Simulation summary

Q: What does LAK give for ZrSiC2 (space group P-4m2, tetragonal) (remark: doubtful: it includes the strain energy of another functional's geometry)?
A: The formation energy per atom is 0.00 eV atom⁻¹.

Q: What does SevenNet-0+D3(BJ) (machine-learned potential) give for CsSrI3 (cesium strontium iodide) (space group Pm-3m, cubic)?
A: The formation energy per atom is -1.93 eV atom⁻¹.

Q: What does PET-OMat-S (machine-learned potential) give for FeCo2Se4 (space group C2/m, monoclinic)?
A: The formation energy per atom is -0.26 eV atom⁻¹.

Task: estimate the PBE+D3(BJ) result for LuAl3O6 (space group R-3) (remark: doubtful: it includes the strain energy of another functional's geometry).
Answer: formation energy per atom -3.17 eV atom⁻¹